Within RPBE on rescaled r2SCAN geometries, a substrate-free layer, 0.68 nm thick, parallel to the (110) plane of cubic iridium (Ir) (Fm-3m) (slab of 5 atomic layers, ordered H adlayer (9.5 atoms/nm²) on the top surface, 300 K, transport along [001]) (remark: not checked against measurements; functionals differ widely on its moments) is found to have a ballistic conductance divided by width (G_b/W) of 9.04 G₀/nm, an area-normalized ballistic conductance of 1.02 ×10¹⁵ S/m², a per-area ballistic conductance ratio (G/A)/(G/A)_bulk of 0.507, a conductivity ratio σ/σ_bulk assuming equal, constant relaxation times of 0.189 and a ballistic conductance relative to the clean film along the same crystal direction of 0.721.

The reaction O-SiMe3* + NH3 → O-H* + SiMe3(NH2) (inhibitor's displacement; following O-H* + SiMe3(NMe2) → O-SiMe3* + HNMe2; the grafted Si is bonded to one O of the surface) on α-cristobalite SiO2(101) with 4.9 single silanols per nm² (1.63 nm² cell) was studied in transition-state theory on RPBE//r2SCAN+rVV10 (remark: not checked against measurements; a higher saddle may lie on the way), where its log rate (base 10, s⁻¹ per free site) with the gas at 1 Torr as the initial state, at 100 °C equals -21.0, its log rate (base 10, s⁻¹ per free site) with the gas at 1 Torr as the initial state, at 200 °C equals -16.3, its log rate (base 10, s⁻¹ per free site) with the gas at 1 Torr as the initial state, at 300 °C equals -13.2, its log rate (base 10, s⁻¹ per free site) with the gas at 1 Torr as the initial state, at 400 °C equals -11.0, its log10(k/s⁻¹) from the adsorbed state at 100 °C equals -14.0 and its log10(k/s⁻¹) from the adsorbed state at 200 °C equals -8.6.

Within r2SCAN, an O atom (bonded to 1 In and 2 Ga; 3.06 Å from the defect) at interstitial H (charge -1; as H on metal; nearest metals Ga at 1.9 Å, In at 1.9 Å, Ga at 3.2 Å, Ga at 3.2 Å and Ga at 3.4 Å) in amorphous InGaZnO4 (a-InGaZnO4) (remark: such values missed their lab check; a learned potential made the glass; usually not the lowest form at this charge; includes a lasting rearrangement of the glass) is found to have a ¹⁷O C_Q of 4.93 MHz and an electric field gradient asymmetry parameter of 0.52.

one gallium atom on an unsupported 1T-TiS2 monolayer with two sulfur vacancies, one on each side, at the closest possible distance (transition state for permeation through the layer) was studied in r2SCAN+rVV10, where its ΔE_def(sheet) equals 0.57 eV.